First-principles data

AlGa₄N₃O₃ (Pmm2) | DFT-r2SCAN (remark: doubtful) | directional harmonic mean hole mass ⟨1/mh*⟩⁻¹ 2.158 m0
CmPt₂ (Fd3̄m) | optB86b-vdW | DOS within ~0.2 eV of EF 0.484 states/eV per atom | spin polarization near EF -0.42 % | largest atomic spin magnetic moment 6.679 μB
RaAuSeF (P4/nmm), -1% biaxial strain in the (110) plane | DFT-r2SCAN | elastic strain energy 0.716 meV per atom | mean in-plane stress σ∥ (positive = tensile) -0.496 GPa
ordered Cd₀.₅Hg₀.₅Se₀.₅Te₀.₅ (R3m), biaxially strained by +3% in the (0001) plane | GAM | elastic strain energy 9.929 meV per atom | mean in-plane stress σ∥ (positive = tensile) 1.608 GPa
Ga₄N₃P (P3m1) | HSEsol (remark: without LO-TO splitting) | maximum zone-center phonon frequency (no LO-TO splitting) 695 cm-1
AlInScY (P4mm) | SevenNet-0 (machine-learned potential) | K0 62 GPa
Cd₂O₃Zn (Cc), P = 2.5 GPa | DFT-PBEsol | lowest zone-centre optic mode frequency (negative when imaginary) 46.21 cm-1
HfRh₂Zn (Fm3̄m) | r²SCAN+D3(BJ)+SOC | DOS within ~0.2 eV of EF 0.166 states/eV per atom | average Fermi velocity 4.766 10⁵ m/s
Ca₆HfSSe₇ (I4mm) | MACE-MPA-0 (machine-learned potential) | speed of sound (shear waves, polycrystal) 2.658 km/s | θD from elastic constants 290.6 K
LiAlI4 (I-4) | DFT-PBEsol | elastic tensor component C13 6.25 GPa | elastic tensor component C33 11.20 GPa | elastic tensor component C44 5.82 GPa | polycrystalline Poisson's ratio ν (Hill average) 0.265 | aggregate compressional wave velocity VP 1.655 km/s | speed of sound (shear waves, polycrystal) 0.936 km/s
Al₂O₃ (P6₃/mmc) | DFT-PBEsol | formation energy per atom -3.0 eV atom⁻¹; vs expt.: Al2O3 (α, R-3c): formation enthalpy = -400.4 kcal/mol (298.16 K)
GeLaNi (I4₁md) | DFT-r2SCAN | formation energy per atom -0.8 eV atom⁻¹